DFT results

r2SCAN run on monoclinic CaPb4Se2S3 (space group #12) finished: mean distance from S to its 6 nearest neighbours = 2.989 Å, mean distance from Se to its 6 nearest neighbours = 3.039 Å